Simulation summary

With rev-vdW-DF2, we obtain for the BI₃ adsorbate on Mo(110) (remark: some starts fell apart, so it may be short-lived) a zero-point energy change on adsorption of 0 eV, a net Bader charge on the adsorbate of -0.27 e, a work function change on adsorption (one adsorbate per 1.12 nm²) of -0.67 eV and a highest harmonic wavenumber of the adsorbate of 664 cm-1. With HSE06 ΔSCF on r2SCAN+rVV10 geometries, we obtain for a surface Zn atom (bonded to 3 O, and to N of the adsorbate; 1.5 Å below the adsorbate-free surface's top heavy atom) beside intact adsorbed HfCp(NMe2)3 on clean amorphous InGaZnO₄ surface (adsorption density 0.86 nm⁻²) (remark: its lab check passed, but had no case like this; one small patch, and a learned potential made the glass; its calibration, in a metal, may not carry over) a core-level Zn 2p3/2 binding energy (from the vacuum level of the adsorbate-free surface, calibrated to one measured line) of 1027.26 eV. With DLPNO-CCSD(T)/CBS//B3LYP-D4 plus ωB97M-V/SMD solvation, we obtain for the aqueous cleavage of the Si-C bond of Si(OH)3-CH2Cl (a cluster model of a low-k film, as made or after a plasma) by water (associative pathway in pure water, 3 extra explicit H2O) (remark: this method missed its lab check; the change with temperature is unreliable) a log10 of the Eyring rate per bond in s⁻¹ (80 °C, in pure water) of -15.3 and a log10 of the Eyring rate per bond in s⁻¹ (160 °C, in pure water) of -11.8. Calculations on the aqueous cleavage of the Si-O bond of Si(OSi(OH)3)(OH)2-OSi(OH)3 (a cluster model of SiO2) by HF (3 further explicit waters, etchant at 1 mol/L, associative path) with PBE0-D3(BJ)/SMD//B3LYP-D4 (remark: this method missed its lab check; the change with temperature is unreliable) yield a log10 of the Eyring rate per bond in s⁻¹ (80 °C, 1 mol/L of etchant) of 3.5. With rev-vdW-DF2, we obtain for the elementary step CH₂C(CH)C(CH₂)CH₂* → CH₂C(CH₂)C(CH)CH* + H* on the Ru/Si-terminated (110) surface of RuSi in the CsCl structure type (remark: this method missed its lab check) an activation barrier from the adsorbed reactant of 0.68 eV. With HSE06-D3//r2SCAN+rVV10, we obtain for Ru(EtCp)2 adsorbed on fluorinated α-Al2O3(0001), with 15.3 bridging F per nm² (molecular adsorption, coverage 0.73 nm⁻²) (remark: not checked against measurements) an adsorption energy (negative if bound) of -0.79 eV. Calculations on the point defect Alᵢ in Al₂Cu in #140 (displacing one Cu atom from its lattice site) with LAK + defect scattering theory (remark: not checked against measurements; less reliable, as a host atom has left its site) yield a residual resistivity in the dilute limit (averaged over directions) of 5.64 μΩ cm per at.%. Calculations on CoSi₂ in #225 (CaF2-type, (100) biaxial tension, equal in-plane strains, zero out-of-plane normal stress) with PBEsol (remark: not checked against measurements; in r2SCAN an instability sets in before the peak) yield an ideal biaxial strength (first peak of the true stress) of 32.7 GPa and an engineering biaxial strain at the peak stress of 24 %.